First-principles data

Compound  Symmetry  Case  Method  Remark  Result  expt.
tetragonal (P42/nmc) HfO2 with Al on 6.25% of the cation sites and compensating vacancies on 1.56% of the O sites  -  clamped to the polar phase's (111) plane at +1% biaxial strain, in its own lowest orientation, one quasi-random Hf30Al2O63 cell  GGA-PBEsol  not checked against measurements; the tetragonal cell is distorted, and is tetragonal only on average  calculated energy band gap (counting any defect levels) 4.2 eV  -
clean W(110) surface  -  bis(tert-butylimido)bis(dimethylamido)molybdenum adsorbed on a full inhibitor layer of butanal (bound by butanal → C4H7O* + ½ H2; 4.0 per nm²), less one molecule per cell,, A = 1.48 nm², P = 10 Pa  transition-state theory on r2SCAN+rVV10  not checked against measurements; with estimated vibrations  log₁₀ of the equilibrium fractional surface coverage of the undissociated molecule at 250 °C, reactions excluded -6.1  -
untwisted (0°) bilayer of HfSe2 atop ZrSe2 under in-plane interlayer translation from AbC AbC to AbC BcA  -  stacking sequence read from the bottom up, capital letters denote anions, lattice-matched by strain  optB86b-vdW  not checked against measurements  lattice constant a 3.745 Å; change in electrostatic potential difference across the slab (vacuum above minus vacuum below) -27.7 mV; switchable 2D polarisation (half the magnitude of the change in vertical dipole per unit area) 0.123 pC/m  -
sphalerite zinc telluride  -  P substituting for Zn  HSE  spin-orbit coupling matters here, and is left out  ε(1+/0) − Ev 1.15 eV; Ec − ε(1+/0) 1.18 eV; ε(0/1-) − Ev 1.61 eV; Ec − ε(0/1-) 0.71 eV  ZnTe (F-43m): defect level above the valence band 63.5 meV (for P, acceptor)
P-doped amorphous SiO2 (PSG) with eight Si atoms for every P atom (simulation cell Si32P4O74)  -  reaction Si-O + HF → Si-F + H-O of one molecule with one Si-O bond, single site picked for low TS energy, d(Si–O) = 1.62 Å, attacked Si coordination 4 O, leaving O coordination 2 Si, ∠Si–O–Si = 132°, results for the product  r2SCAN+rVV10  the glass is a bond-switching model  Si–O distance (attacked atom to leaving atom) 2.70 Å; distance between the attacked Si and the F of the molecule 1.59 Å; r(F_mol···H_transferred) 2.17 Å; interatomic distance between the departing O and the migrating H 0.97 Å  -
amorphous Si3N4 (4.3 NH2 and 4.3 NH per nm²) relative to amorphous SiO2 (4.1 OH per nm²)  -  initial uptake of HfCl4 after the inhibitor bis(dimethylamino)dimethylsilane (100 Pa; a layer with a one-molecule gap in each cell wherever it stays), under 10 Pa of precursor  transition-state theory on HSE06-D3(BJ)//r2SCAN+rVV10 (no better than guessing on published processes)  r2SCAN+rVV10 missed its lab check on sticking probabilities; first steps on ideal surfaces, not a film's selectivity; one patch of a glass that a learned potential made; the slab has a lower form; this approach missed its lab check on selectivity; uptake on Si3N4 may be too high; uptake on SiO2 may be too high  lg of the rate of uptake on Si3N4 divided by the rate of uptake on SiO2, T = 150 °C 0.0; lg of the rate of uptake on Si3N4 divided by the rate of uptake on SiO2, T = 250 °C 0.4; lg of the rate of uptake on Si3N4 divided by the rate of uptake on SiO2, T = 350 °C 1.0  -
Pd2Si (palladium silicide)  P-62m, no. 189  Pd interstitial  RPBE  the same calculation in r2SCAN missed its lab check on diffusion in compounds; the crystal distorts easily, so it may depend on the cell  migration barrier in the basal plane 0.17 eV; activation enthalpy of diffusion perpendicular to c, ΔHf + ΔHm, at stoichiometry and 300 °C 0.87 eV; migration energy Em (∥ c) 1.13 eV; activation energy for diffusion along c (formation + migration), stoichiometric crystal at 300 °C 1.83 eV  -
(110)-oriented silicon with hydrogen surface termination outside the reaction site  -  band of the bend of SiH bonded to three Si (2 modes per cell) at the reacting site after the step SiH4(g) → SiH3* + H* (at two bonded surface atoms (bare Si and bare Si)), lateral cell size 1.3 nm²  GGA-PBEsol  not checked against measurements; the product may have lower forms; rough, from few k-points  in-plane infrared intensity Ix + Iy per cell 530 km/mol  -
Ti lattice-matched in-plane to an Al(110) substrate  -  -  r2SCAN+rVV10  this method missed its lab check on wetting  energy change per atom on transferring metal from its unstrained bulk to monolayer 1 (negative when it wets) 0.33 eV; differential formation energy per atom of monolayer 2 (reference: unstrained bulk metal) -0.09 eV; differential formation energy per atom of monolayer 3 (reference: unstrained bulk metal) 0.08 eV; first-monolayer wetting energy per unit area relative to the bulk metal (negative = wetting) 0.48 J m⁻²; Eb per atom at 1 ML vs. free atoms (positive = bound) 4.54 eV; E_buried − E_overlayer per film atom, for the first monolayer under the top substrate layer -1.10 eV  -
IrF4 adsorbed on the Ir (211) facet  -  -  detailed balance with unit sticking on r2SCAN+rVV10//rev-vdW-DF2  the same calculation in rev-vdW-DF2 missed its lab check on binding energies; some starts fell apart, so it may be short-lived  log10 of the rate constant for desorption in s⁻¹ at 200 °C -19.9; log10 of the rate constant for desorption in s⁻¹ at 300 °C -13.5; log10 of the rate constant for desorption in s⁻¹ at 400 °C -9.0  -
amorphous phase of In-Ga-Zn-O with 3:1:2 cation stoichiometry  -  O atom (bonded to 2 Ga and 2 Zn; 2.98 Å from the defect) at an O vacancy holding two H (charge 0; as two H on metals; the missing O was bonded to 2 In and 1 Ga; nearest metals In at 1.8 Å, Ga at 2.1 Å, In at 2.4 Å, Ga at 3.1 Å and Zn at 3.4 Å)  r²SCAN  such values missed their lab check; a learned potential made the glass; includes a lasting rearrangement of the glass  NQCC C_Q for ¹⁷O -3.47 MHz; ηQ 0.31  -
gas-phase electron-impact dissociative ionization e + HfI2 → HfI⁺ + I + 2e  -  -  B2GP-PLYP-D3(BJ)//ωB97X-D3(BJ)  not checked against measurements; includes a large, rough spin-orbit shift  thermochemical threshold at 0 K 10.68 eV  -
InGaZnO4 (amorphous, quench rate = 270 K/ps)  -  Ga atom (bonded to 4 O; 3.00 Å from the defect) at interstitial H (charge -1; as H on metal; nearest metals Zn at 1.7 Å, In at 1.8 Å, Ga at 3.0 Å, Zn at 3.0 Å and Ga at 3.5 Å)  r²SCAN  not checked against measurements; a learned potential made the glass; usually not the lowest form at this charge; without the cell's charged background, about 0.2 eV higher per unit of positive charge; with the core hole its sign may differ  Ga 1s binding energy shift in the initial-state approximation, relative to the Ga mean in the pristine film 0.53 eV; Ga 1s binding energy shift without final-state effects, relative to the same atom in the absence of the defect -0.15 eV  -
gas-phase dissociative ionization e⁻ + IrCp(CO)(SMe2) → Ir(CO)(SMe2)⁺ + Cp + 2 e⁻  -  -  ωB97M-V//ωB97X-D3(BJ)  not checked against measurements; a ground state's spin is unsure  thermochemical threshold at 0 K 10.96 eV  -
lone cobalt atom on copper (100) carrying 25% of a monolayer of iodine  -  -  r2SCAN+rVV10  the added element's arrangement is assumed  d_min(adatom–Cu) at the saddle point of the lowest-energy hopping path 2.37 Å; Δz from the clean surface's topmost atom, at the saddle point of the hop with the lowest activation energy -0.16 Å; atoms-in-molecules (AIM) charge at the saddle point of the minimum-barrier hop 0.42 e; magnitude of the adatom's Hirshfeld spin moment at the transition state of the lowest-barrier hop 2.00 μ_B  -
SiClOH* → OH* + SiCl* step on ruthenium/silicon-terminated CsCl-type RuSi(110)  -  -  harmonic transition-state theory on RPBE//rev-vdW-DF2  -  log10 k_fwd (s⁻¹) at 200 °C -0.8; log10 k_fwd (s⁻¹) at 300 °C 1.5; log10 k_fwd (s⁻¹) at 400 °C 3.1; lg(k_rev/s⁻¹) at 300 °C, site-normalised, unit coverages 7.5  -
a-In-Zn-O (cation ratio In:Zn = 1:1)  -  Zn atom (bonded to 4 O; 3.67 Å from the defect) at an O vacancy holding one H (charge +1; as H on metal; the missing O was bonded to 4 In; nearest metals In at 2.1 Å, In at 2.2 Å, In at 2.2 Å, In at 2.4 Å and Zn at 3.5 Å)  r²SCAN  such values missed their lab check; a learned potential made the glass  ⁶⁷Zn NQCC (C_Q) 22.2 MHz; ηQ 0.82  -
α-cristobalite SiO2(101) with 4.9 Q3 silanols (single Si-OH) per nm²  -  reaction O-GaMe2* → O-Ga(CH2)* + CH4 (hydrogen transfer between ligands; following O-H* + GaMe3 → O-GaMe2* + CH4; the grafted Ga is bonded to one O and one OH of the surface), 1.63 nm² slab cell  ωB97M-V//r2SCAN+rVV10  not checked against measurements; a lower path may exist  activation energy Ea 3.99 eV  -
breakdown of CH3CO already adsorbed on nickel (111) into CH3* and CO*  -  -  rev-vdW-DF2  -  C–C separation in the transition state of the bond undergoing scission 1.86 Å; absolute value of the transition-state imaginary frequency, frozen slab 436 1/cm; net Bader charge of the adsorbate at the transition state -0.44 e; zero-point vibrational energy correction to the forward reaction barrier -0.07 eV  -
S-doped InAs (F-43m, 5.6×10²⁰ cm⁻³, 3.12% of As sites substituted)  -  periodic dopant array, charge state q = 0, cell fixed to the undoped r2SCAN+rVV10 lattice, no SOC  HSE06 on r2SCAN geometries  not checked against measurements  host-core-aligned shift of the valence band maximum (VBM) with doping -0.076 eV; unfolded spectral weight of the valence band maximum 97 %; atom-projected weight of S at the valence band edge EV 1.1 %; energy shift of the bottom of the conduction band on doping, with the cores of the host atoms lined up -0.132 eV; Bloch spectral weight of the CB edge 98 %; fraction of the conduction band edge state on sulfur 1.5 %  -
polar orthorhombic (Pca21) Hf0.5Zr0.5O2 with Er on 6.25% of the cation sites and compensating vacancies on 1.56% of the O sites  -  (001) film at 0% biaxial strain, one quasi-random Hf15Zr15Er2O63 cell, single domain, axis 1 the long one and 3 along the polarization as counted from fluorite  r²SCAN  not checked against measurements  elastic stiffness coefficient c11 (Voigt notation) 356 GPa; elastic stiffness coefficient c22 (Voigt notation) 386 GPa; elastic stiffness coefficient c33 (Voigt notation) 384 GPa; elastic stiffness coefficient c23 (Voigt notation) 127 GPa; elastic stiffness coefficient c13 (Voigt notation) 109 GPa; elastic stiffness coefficient c12 (Voigt notation) 141 GPa  -
a regular Si-O bond near the interface of amorphous La2O3 on amorphous SiO2  -  2.7 Å into the amorphous SiO2 from interface 1, total charge 0, reaction: Si-O + H2 → Si-H + H-O  HISS + transition-state theory with a kT/h prefactor  one path at one site in one model; may include a change elsewhere in the stack; not checked against measurements  log10(kf/s⁻¹) with zero-point energy correction at 125 °C -12.0; log10(kf/s⁻¹) with zero-point energy correction at 400 °C -1.6; decadic logarithm of the ZPVE-corrected rate constant of the reverse reaction in s⁻¹ at 125 °C -10.5; decadic logarithm of the ZPVE-corrected rate constant of the reverse reaction in s⁻¹ at 400 °C -0.7  -
the reaction Ti(CH3)(NH)Cl3* → Ti(CH3)Cl3* + NH* on N/Ti-terminated TiN(100)  -  -  harmonic transition-state theory on r2SCAN+rVV10//rev-vdW-DF2  the same calculation in rev-vdW-DF2 missed its lab check on barriers; the barrier may be too low, as DFT didn't follow the whole path  log10 k_fwd (s⁻¹) at 200 °C -10.1; log10 k_fwd (s⁻¹) at 300 °C -6.3; log10 k_fwd (s⁻¹) at 400 °C -3.5; lg(k_rev/s⁻¹) at 300 °C, site-normalised, unit coverages -1.2  -
second activated complex in the rupture of the Si–N bond of Si(NH2)3–NHSiH3 (a cluster mimicking silicon nitride) by H2PO4⁻ in aqueous medium  -  3 further explicit waters, etchant at 1 mol/L, associative path; at this point: H transfer  ωB97M-V/SMD//B3LYP-D4  -  Wiberg bond index of the Si–N bond to the leaving group 0.53; IAO-derived charge of the silicon center 1.71 e; net atomic charge of the leaving N from IAO population analysis -1.08 e  -